| Compound | Space group | Method | Work function of the most stable termination of the lowest-energy facet under the most N-rich conditions [eV] |
|---|---|---|---|
| Sc₂Hf₃N₄ | P3̄m1, #164 | DFT-r2SCAN | 2.90 |